DFT results

| formula | space group | functional | result |
|---|---|---|---|
| NaCaScBr6 | P-31c | r2SCAN+rVV10 | field gradient Vzz (Br) -11.9 ×10²¹ V/m²; field gradient's asymmetry (Br) 0.91; quadrupole coupling size (Br) 88.8 MHz; highest NQR line (Br) 50.2 MHz |
| Zr10AlSnSb4 | I422 | r2SCAN meta-GGA | field gradient Vzz (Sb) 12.3 ×10²¹ V/m²; field gradient's asymmetry (Sb) 0.82; quadrupole coupling size (Sb) 161 MHz; highest NQR line (Sb) 43.9 MHz |
| CaAg11Zn | C2/m | r2SCAN meta-GGA | field gradient Vzz (Ca) -0.10 ×10²¹ V/m²; field gradient's asymmetry (Ca) 0.81; quadrupole coupling size (Ca) 0.099 MHz; highest NQR line (Ca) 0.020 MHz; field gradient Vzz (Zn) -4.77 ×10²¹ V/m²; field gradient's asymmetry (Zn) 0.25 |
| Ba3Ca2Ge2N6 | C2/c | r2SCAN meta-GGA | field gradient Vzz (Ca) 4.83 ×10²¹ V/m²; field gradient's asymmetry (Ca) 0.42; quadrupole coupling size (Ca) 4.77 MHz; highest NQR line (Ca) 1.00 MHz; field gradient Vzz (Ge) 7.69 ×10²¹ V/m²; field gradient's asymmetry (Ge) 0.60 |
| BaRhSnGe | P4/nmm | r2SCAN meta-GGA | field gradient Vzz (Ba) -12.2 ×10²¹ V/m²; field gradient's asymmetry (Ba) 0.00; quadrupole coupling size (Ba) 69.8 MHz; highest NQR line (Ba) 34.9 MHz; field gradient Vzz (Rh) 1.75 ×10²¹ V/m²; field gradient's asymmetry (Rh) 0.00 |
| Rb2Nb3Cl9 | C2/m | r2SCAN+rVV10 | field gradient Vzz (Rb) -3.81 ×10²¹ V/m²; field gradient's asymmetry (Rb) 0.51; quadrupole coupling size (Rb) 12.3 MHz; highest NQR line (Rb) 6.42 MHz |
| VPd6Bi | P4/mmm | r2SCAN meta-GGA | field gradient Vzz (V) -1.84 ×10²¹ V/m²; field gradient's asymmetry (V) 0.00; quadrupole coupling size (V) 2.32 MHz; highest NQR line (V) 0.496 MHz; field gradient Vzz (Bi) 4.92 ×10²¹ V/m²; field gradient's asymmetry (Bi) 0.00 |
| LaYPd2In4 | Amm2 | r2SCAN meta-GGA | field gradient Vzz (La) 7.19 ×10²¹ V/m²; field gradient's asymmetry (La) 0.11; quadrupole coupling size (La) 35.8 MHz; highest NQR line (La) 7.67 MHz; field gradient Vzz (Y) 5.05 ×10²¹ V/m²; field gradient's asymmetry (Y) 0.88 |
| Cm(SO4)F | Pnma | r2SCAN meta-GGA | field gradient Vzz (S) 1.89 ×10²¹ V/m²; field gradient's asymmetry (S) 0.75; quadrupole coupling size (S) 3.17 MHz; highest NQR line (S) 1.73 MHz; field gradient Vzz (F) 5.17 ×10²¹ V/m²; field gradient's asymmetry (F) 0.66 |
| RaAg2SiS4 | I222 | r2SCAN meta-GGA | field gradient Vzz (Ag) -14.9 ×10²¹ V/m²; field gradient's asymmetry (Ag) 0.38; field gradient Vzz (Ra) -8.10 ×10²¹ V/m²; field gradient's asymmetry (Ra) 0.86; field gradient Vzz (Si) 0.32 ×10²¹ V/m²; field gradient's asymmetry (Si) 0.16 |
| Au3Ga | Cmcm | r2SCAN meta-GGA | field gradient Vzz (Ga) 3.15 ×10²¹ V/m²; field gradient's asymmetry (Ga) 0.53; quadrupole coupling size (Ga) 13.0 MHz; highest NQR line (Ga) 6.80 MHz |
| K3Bi3TiS8 | R-3m | r2SCAN+rVV10 | field gradient Vzz (K) -2.02 ×10²¹ V/m²; field gradient's asymmetry (K) 0.12; quadrupole coupling size (K) 2.95 MHz; highest NQR line (K) 1.48 MHz; field gradient Vzz (Bi) -3.65 ×10²¹ V/m²; field gradient's asymmetry (Bi) 0.88 |
| CaAuScSe3 | P2_1/m | r2SCAN meta-GGA | field gradient Vzz (Ca) 1.31 ×10²¹ V/m²; field gradient's asymmetry (Ca) 0.57; quadrupole coupling size (Ca) 1.29 MHz; highest NQR line (Ca) 0.268 MHz; field gradient Vzz (Sc) 0.78 ×10²¹ V/m²; field gradient's asymmetry (Sc) 0.86 |
| Cs3AgPo | P6_3/m | r2SCAN+rVV10 | field gradient Vzz (Po) -7.66 ×10²¹ V/m²; field gradient's asymmetry (Po) 0.00 |
| Rh2MnAl | P4/mmm | r2SCAN meta-GGA | field gradient Vzz (Al) -0.45 ×10²¹ V/m²; field gradient's asymmetry (Al) 0.03; quadrupole coupling size (Al) 1.60 MHz; highest NQR line (Al) 0.479 MHz |
| TlSrSbI6 | P312 | r2SCAN+rVV10 | field gradient Vzz (Sb) -0.016 ×10²¹ V/m²; field gradient's asymmetry (Sb) 0.00; quadrupole coupling size (Sb) 0.213 MHz; highest NQR line (Sb) 0.064 MHz; field gradient Vzz (I) 39.0 ×10²¹ V/m²; field gradient's asymmetry (I) 0.46 |
| (VO)2P2O7 | Pbcn | r2SCAN+U | field gradient Vzz (V) 1.61 ×10²¹ V/m²; field gradient's asymmetry (V) 0.62; quadrupole coupling size (V) 2.02 MHz; highest NQR line (V) 0.416 MHz; field gradient Vzz (P) 5.59 ×10²¹ V/m²; field gradient's asymmetry (P) 0.44 |
| SrMg2ZnSn | I4mm | r2SCAN meta-GGA | field gradient Vzz (Sn) 4.95 ×10²¹ V/m²; field gradient's asymmetry (Sn) 0.00 |
| LaCeO2I2 | P4mm | r2SCAN+rVV10 | field gradient Vzz (La) 10.5 ×10²¹ V/m²; field gradient's asymmetry (La) 0.09; quadrupole coupling size (La) 52.4 MHz; highest NQR line (La) 11.2 MHz; field gradient Vzz (O) -0.53 ×10²¹ V/m²; field gradient's asymmetry (O) 0.15 |
| Sc3NbPd12 | P4/mmm | r2SCAN meta-GGA | field gradient Vzz (Nb) -1.46 ×10²¹ V/m²; field gradient's asymmetry (Nb) 0.00; quadrupole coupling size (Nb) 11.3 MHz; highest NQR line (Nb) 1.88 MHz |
| Rb2TlAlF6 | Fm-3m | r2SCAN meta-GGA | field gradient Vzz (Rb) 0.00 ×10²¹ V/m²; field gradient Vzz (Tl) 0.00 ×10²¹ V/m²; field gradient Vzz (Al) 0.00 ×10²¹ V/m²; field gradient Vzz (F) 6.00 ×10²¹ V/m²; field gradient's asymmetry (F) 0.00 |
| ordered CoGe0.5Si0.5 | P2_1 | r2SCAN meta-GGA | field gradient Vzz (Ge) -6.56 ×10²¹ V/m²; field gradient's asymmetry (Ge) 0.23; quadrupole coupling size (Ge) 31.1 MHz; highest NQR line (Ge) 5.16 MHz; field gradient Vzz (Si) -2.96 ×10²¹ V/m²; field gradient's asymmetry (Si) 0.26 |
| Y3Ir2Zn | P4/mmm | r2SCAN meta-GGA | field gradient Vzz (Zn) 3.03 ×10²¹ V/m²; field gradient's asymmetry (Zn) 0.00; quadrupole coupling size (Zn) 8.93 MHz; highest NQR line (Zn) 2.68 MHz |
| RuRhPt2 | P4mm | r2SCAN meta-GGA | field gradient Vzz (Ru) -1.94 ×10²¹ V/m²; field gradient's asymmetry (Ru) 0.00; quadrupole coupling size (Ru) 21.5 MHz; highest NQR line (Ru) 6.46 MHz; field gradient Vzz (Rh) -1.38 ×10²¹ V/m²; field gradient's asymmetry (Rh) 0.00 |
| Sr2MgPd2Al | Ibam | r2SCAN meta-GGA | field gradient Vzz (Sr) 2.19 ×10²¹ V/m²; field gradient's asymmetry (Sr) 0.08; quadrupole coupling size (Sr) 16.2 MHz; highest NQR line (Sr) 2.70 MHz; field gradient Vzz (Mg) -0.40 ×10²¹ V/m²; field gradient's asymmetry (Mg) 0.91 |
| Mn4AuAlC2 | P-6m2 | r2SCAN meta-GGA | field gradient Vzz (Al) -2.75 ×10²¹ V/m²; field gradient's asymmetry (Al) 0.00; quadrupole coupling size (Al) 9.75 MHz; highest NQR line (Al) 2.92 MHz; field gradient Vzz (C) 0.40 ×10²¹ V/m²; field gradient's asymmetry (C) 0.00 |
| Tl2MnCrF6 | I4/mmm | r2SCAN+U | field gradient Vzz (Tl) 3.49 ×10²¹ V/m²; field gradient's asymmetry (Tl) 0.00; field gradient Vzz (Mn) -3.26 ×10²¹ V/m²; field gradient's asymmetry (Mn) 0.00; quadrupole coupling size (Mn) 26.0 MHz; highest NQR line (Mn) 7.81 MHz |
| Sc2InB2 | Cmmm | r2SCAN meta-GGA | field gradient Vzz (Sc) -1.68 ×10²¹ V/m²; field gradient's asymmetry (Sc) 0.61; quadrupole coupling size (Sc) 8.96 MHz; highest NQR line (Sc) 1.84 MHz; field gradient Vzz (In) 2.90 ×10²¹ V/m²; field gradient's asymmetry (In) 0.66 |
| SrCaAgSi3 | Fmmm | r2SCAN meta-GGA | field gradient Vzz (Sr) 0.88 ×10²¹ V/m²; field gradient's asymmetry (Sr) 0.11; quadrupole coupling size (Sr) 6.49 MHz; highest NQR line (Sr) 1.08 MHz; field gradient Vzz (Ca) -0.17 ×10²¹ V/m²; field gradient's asymmetry (Ca) 0.20 |
| Pt2NiAl | P4/mmm | r2SCAN meta-GGA | field gradient Vzz (Ni) 1.29 ×10²¹ V/m²; field gradient's asymmetry (Ni) 0.00; quadrupole coupling size (Ni) 5.05 MHz; highest NQR line (Ni) 2.52 MHz; field gradient Vzz (Al) -0.20 ×10²¹ V/m²; field gradient's asymmetry (Al) 0.00 |
| MnNi5Pt6 | Cmmm | r2SCAN meta-GGA | field gradient Vzz (Mn) -1.56 ×10²¹ V/m²; field gradient's asymmetry (Mn) 0.26; quadrupole coupling size (Mn) 12.5 MHz; highest NQR line (Mn) 3.69 MHz |
| Bi3SeBr7 | P3m1 | r2SCAN+rVV10 | field gradient Vzz (Bi) -27.4 ×10²¹ V/m²; field gradient's asymmetry (Bi) 0.05; quadrupole coupling size (Bi) 280 MHz; highest NQR line (Bi) 46.6 MHz; field gradient Vzz (Se) 0.126 ×10²¹ V/m²; field gradient's asymmetry (Se) 0.00 |